With SCAN, we obtain for VWTa2C4 (R-3m) a calculated band gap of 0.00 eV.
Calculations on CaAuF5 (P-1) with HSE06 (remark: doubtful) yield a harmonic mean of the directional hole effective masses of 4.425 mₑ.
Calculations on YAlCl6 (C2) with HSE06+D3 yield a calculated smallest direct gap of 6.049 eV.
With PBEsol+DMFT, we obtain for Hf2RhAu3 (P4mm) a largest paramagnetic-state d-shell local moment at long times of 0.087 μB, a largest instantaneous d-shell moment m_inst of 1.189 μB and a quasiparticle mass enhancement of 1.046.
Calculations on anosovite-type tritantalum pentanitride (ε_[100] = -1.5%, uniaxial) with PBEsol (remark: doubtful) yield a harmonic mean of the directional hole effective masses of 0.513 mₑ.
Calculations on Ba2TlSbO6 (R-3) with HSE06 yield a calculated smallest direct gap of 1.614 eV.
Calculations on nickel digermanide (Cmce) with optB88-vdW yield a density of states within about 0.4 eV of the Fermi energy of 0.369 states/eV per atom.
With HSE06, we obtain for Ta3CrAl2C2 (P3m1) a cell volume per atom of 13.4 Å^3/atom.
With TM, we obtain for Sc2Cu2Sn (P4/mbm) (remark: doubtful: the cell isn't fully relaxed) a formation enthalpy of -0.48 eV/atom.
Calculations on Ba6SnO8 (Fm-3m) with PBEsol (remark: doubtful: two programs disagree under PBEsol) yield an elastic tensor component C11 of 136.4 GPa.
Calculations on LaCoPtSi2 (P4/nmm) (FM ordering) with HSE06 (remark: doubtful: it includes the strain energy of another functional's geometry) yield a formation enthalpy of -0.92 eV/atom.
Calculations on Mo4ZrS10 (P-3m1) with TASK yield a density of states within about 0.4 eV of the Fermi energy of 0.388 states/eV per atom.
Calculations on CaBiSbB2O7 (R3) with PBEsol yield a calculated smallest direct gap of 2.579 eV.
With PBEsol, we obtain for In2AlGaSe6 (P1) (ε_[001] = +1.5%, uniaxial) a calculated band gap of 0.92 eV.
Calculations on K4Ca4AsP3 (P-1) with PBE0 (remark: doubtful: it includes the strain energy of another functional's geometry) yield an energy relative to the I4mm ordering of -0.194 meV/atom.
Calculations on Li4Pb2S5O (Cm) with HSE06 yield a calculated band gap of 1.27 eV.